Computed values

## InGa3S4 (P3m1)
DFT (LDA) results
directionally averaged hole effective mass (harmonic mean): 0.355 m_e

## Ga2AlAs2Sb (P3m1), +1.5% uniaxial strain along [11-20]
DFT (LDA) results
strain energy: 1.575 meV/atom
uniaxial stress (tension positive): 1.444 GPa